DFT results

formula	case	functional	remark	result
W substituting for Al at the Σ5 (310)[001] symmetric tilt grain boundary in CsCl-type RuAl	substituting on the most open Al site, one solute atom per 0.84 nm²	r2SCAN meta-GGA	not checked against measurements	segregation energy relative to a substitutional site in bulk RuAl (negative = favorable segregation) 1.05 eV
Cl substituting for Al at the metastable form of the coincidence interface of RuAl(110) with O-terminated α-quartz SiO2(0001)	on the highest-compression Al site, 1 solute per 1.26 nm², 10:6 surface-cell ratio, 0° in-plane rotation, SiO2 under 1.1% and -1% strain	r2SCAN meta-GGA	not checked against measurements; an idealized interface, with no sites tried inside the SiO2; the partner has distorted; the clean interface may be only metastable; may not be fully relaxed; the host has moments that may be an artifact; the interface was relaxed in a higher electronic state	segregation energy relative to a substitutional site in bulk RuAl (negative = favorable segregation) -0.66 eV
Si in place of Al at the RuAl(110) / TiN(111) (N-terminated) coincidence interface	area per solute 1.64 nm², supercell with 13:21 surface cells, rotation angle 11.3°, in-plane strains in TiN of 1.7% and -1.2%	r2SCAN meta-GGA	not checked against measurements; an idealized interface, with no sites tried inside the TiN	segregation energy at the most stable site, relative to a substitutional site in bulk RuAl (negative = favorable segregation) 0.02 eV